Computed values

α-quartz SiO2(0001) with 9.7 F per nm², etch step (*O)SiF3 + HF(g) + HF(g) → *OH + HF(g) + SiF4(g) (HF breaking the last Si-O back bond, with a second HF as the proton's relay; once the site has reacted with 1 HF), 1.44 nm² cell / r2SCAN+rVV10 (remark: this method missed its lab check on barriers; a higher saddle may lie on the way; a lower adsorbed state, with the proton already passed, may exist; the saddle covers only a later part of the step) / activation barrier (from the adsorbed state) 1.29 eV
amorphous Si3N4 with 4.3 NH2 and 4.3 NH per nm², reaction N-H* + MoCl5 → N-MoCl4* + HCl at a full inhibitor layer of dichlorodimethylsilane (bound by SiMe2Cl2 + H* → SiC2H6Cl* + HCl; 2.6 per nm²), 1.16 nm² cell / optB88-vdW//r2SCAN+rVV10 (remark: not checked against measurements; from a constrained structure, not a true saddle; its edge-sharing tetrahedra may be unusually reactive; its electronic state is in doubt; one patch of a glass that a learned potential made; the slab has a lower form) / activation barrier (from the adsorbed state) 1.05 eV